First-principles data

## Ti4CoNiAl5 (Pm, no. 6), -3% biaxial strain in the (010) plane, other dimensions held
BLYP results
density of states within about 0.4 eV of the Fermi energy: 0.599 states/eV per atom